r²SCAN on HSE06 geometries gives Mn on Al's site in α-Al2O3 (R-3c) (charge -1, spin 5/2, about C3 symmetry, nucleus: Al with 6 O at 1.90 to 1.93 Å, 2.76 Å from the atom with the most spin) a ²⁷Al C$_Q$ of 1.13 MHz and a spin density integrated over the atom's Voronoi cell of 0.000 electrons.
HSE06 hybrid DFT predicts that Be on Al's site next to C on N's site in wurtzite AlN (P63mc) (charge +1, spin 1/2, about Cs symmetry, nucleus: Al with 4 N at 1.87 to 2.02 Å, 3.0 Å from the atom with the most spin, mean of 2 alike) (remark: this charge is never the stable one) has a ²⁷Al C$_Q$ of 9.50 MHz, an asymmetry of the EFG tensor of 0.64, a spin density integrated over the atom's Voronoi cell of 0.017 electrons, a l = 0 projected spin population in the atom's PAW sphere of 0.004 electrons, a spin-up minus spin-down p occupation in the atom's PAW sphere of 0.008 electrons and a d-orbital spin population in the atom's PAW sphere of 0.002 electrons.
HSE06 hybrid DFT predicts that Al on Si's site next to C on Si's site in 3C-SiC (F-43m) (3C polytype, charge 0, spin 1/2, about Cs symmetry, nucleus: Al with 4 C at 1.95 to 2.19 Å, part of the defect, 2.19 Å from the atom with the most spin) has a ²⁷Al C$_Q$ of 17.8 MHz, an asymmetry of the EFG tensor of 0.04, a spin density integrated over the atom's Voronoi cell of 0.056 electrons, a l = 0 projected spin population in the atom's PAW sphere of -0.004 electrons, a spin-up minus spin-down p occupation in the atom's PAW sphere of 0.028 electrons and a d-orbital spin population in the atom's PAW sphere of 0.012 electrons.
PBEsol on HSE06 geometries gives a pair made of a nitrogen-for-oxygen substitution and an aluminum-for-hafnium substitution in ordered Hf$_{0.5}$Zr$_{0.5}$O$_2$ (No. 7) (polar orthorhombic phase, Hf and Zr in alternate (001) planes, charge +1, spin 1/2, on the O site with 2 Hf and 1 Zr at a mean 2.11 Å, about C1 symmetry, nucleus: Al with 4 O at 1.81 to 2.00 Å and 1 N at 1.93 Å, part of the defect, 1.93 Å from the atom with the most spin) a ²⁷Al C$_Q$ of -9.68 MHz and a spin density integrated over the atom's Voronoi cell of -0.003 electrons.
r²SCAN on HSE06 geometries gives a pair made of a vacant oxygen site and an aluminum-for-germanium substitution in tetragonal GeO$_2$ (charge 0, spin 1/2, about C2v symmetry, nucleus: Al with 5 O at 1.77 to 1.86 Å, part of the defect, 3.72 Å from the atom with the most spin) (remark: this charge is never the stable one) a ²⁷Al C$_Q$ of 5.49 MHz and a spin density integrated over the atom's Voronoi cell of 0.030 electrons.
PBEsol on HSE06 geometries predicts that Al on In's site next to Ga on In's site in bixbyite In2O3 (Ia-3) (charge +1, spin 1/2, on the In site with 6 O at a mean 2.18 Å and the In site with 6 O at a mean 2.19 Å, about C1 symmetry, nucleus: Al with 6 O at 1.91 to 2.05 Å, part of the defect, 1.96 Å from the atom with the most spin) has a ²⁷Al C$_Q$ of 4.03 MHz and a spin density integrated over the atom's Voronoi cell of -0.006 electrons.